First-principles data

formula	symmetry	case	method	remark	result
tetragonal HfCoFeSi2	I-4m2, #119	(100) surface plane, 7.5 Å thick film	HSE06	-	calculated band gap Eg 0.00 eV
tetragonal Cu4NiIr	P4/mmm, #123	(110) surface plane, 9.2 Å thick film	BEEF-vdW	doubtful: it includes the strain energy of another functional's geometry	γ_surf 1.84 J m-2
monoclinic ordered Mg0.4Cd0.6S0.4Se0.6	Cm, #8	-	MACE-MPA-0+D3(BJ) (machine-learned potential)	-	softest optical mode frequency at q = 0 (negative if unstable) 28.03 cm-1
rhombohedral GeSbTe3	R-3, #148	nanosheet, 1L nanosheet	HSE06+D3	-	calculated direct band gap 1.694 eV
tetragonal Nb2TaZr	P4/mmm, #123	neutral Zr_{Ta}, cell size N_atoms = 32	r2SCAN+D3(BJ)	-	electronic density of states near the Fermi level (within about 0.4 eV) 1.388 states/eV per atom
orthorhombic AlAu2Sr2	Fdd2, #43	-	r2SCAN+rVV10	-	electronic density of states near the Fermi level (within about 0.4 eV) 0.551 states/eV per atom
trigonal SnYCsCl6	P312, #149	-	PBEsol	-	C33 10.86 GPa; C44 5.36 GPa; νH 0.377; aggregate compressional wave velocity VP 2.472 km s⁻¹; speed of sound (shear waves, polycrystal) 1.097 km s⁻¹; ΘD (elastic) 111.0 K
KRhSe2	R3m	Mn substituting for Rh, 14.3% Mn	PBEsol+DMFT	-	highest long-lived on-site d-electron moment in the paramagnetic (PM) phase 4.243 Bohr magnetons; max. d-shell μ_inst 4.335 Bohr magnetons
CrYbO3 orthochromite	-	S_{O} (5-fold site), 1 of 24 replaced	r2SCAN	4f levels left out; 4f moments left out	calculated largest Eg near the Fermi energy 1.748 eV; calculated HOMO-LUMO energy gap ΔEHL 1.748 eV
orthorhombic GaAg2MgF7	Imma, #74	Br_{F} (next to 1 Ga), 1 of 28 replaced	PBEsol	-	substitutional energy 1.60 eV
trigonal PbCs2Cl6	P-3m1, #164	(10-10) surface plane, 6.3 Å thick film	HSE06	-	calculated direct band gap 2.980 eV
orthorhombic Ru2Si	Pnma, #62	(010) surface plane, 8.0 Å thick film	BEEF-vdW	-	work function φ 5.00 eV